First-principles data

Compound	System	Method	Remark	Result
monoclinic (P21/c) Hf0.5Zr0.5O2 with Tm on 6.25% of the cation sites and compensating vacancies on 1.56% of the O sites	stress-free, one quasi-random Hf15Zr15Tm2O63 cell	r2SCAN	-	mean static permittivity (at fixed strain) 18.4; lowest principal static permittivity (at fixed strain) 15.7; middle principal static permittivity (at fixed strain) 19.0; highest principal static permittivity (at fixed strain) 20.6
polar orthorhombic (Pca21) ZrO2 with La on 3.12% of the cation sites and V on 3.12% of the cation sites	stress-free, one quasi-random Zr30LaVO64 cell	PBEsol	-	mean static permittivity (at fixed strain) 30.3; static permittivity along the long axis a (at fixed strain) 25.3; static permittivity along b (at fixed strain) 33.1; static permittivity along the polar axis c (at fixed strain) 32.5
HfO2 in the tetragonal P42/nmc phase with 3.12% barium and 6.25% tantalum substitution on the cation sublattice	0 GPa, Hf29Ta2BaO64 quasirandom supercell, single configuration	r2SCAN+rVV10	this method missed its lab check; the tetragonal cell is distorted, and is tetragonal only on average	mean static permittivity (at fixed strain) 29.5; lowest principal static permittivity (at fixed strain) 23.0; middle principal static permittivity (at fixed strain) 30.6; highest principal static permittivity (at fixed strain) 34.8
SrZrO3 (perovskite, 8 f.u.) with 1 Mg-for-Zr and 1 W-for-Zr substitutions	most stable ordering found, relaxed to zero stress, space group P-1, pc axes ordered a ≤ b ≤ c, single domain at 0 K, clamped lattice	PBEsol	the same calculation in r2SCAN+rVV10 missed its lab check; its force constants are noisier than usual	mean static permittivity 46.7; static permittivity along a 50.7; static permittivity along b 51.6; static permittivity along c 37.8